- Hf3In6Rh4Sc3 in Amm2, orthorhombic: r2SCAN (remark: doubtful) excess enthalpy over a mechanical mixture of P-62m Hf3Rh2In3 and P-62m Sc3Rh2In3 -2.305 meV per atom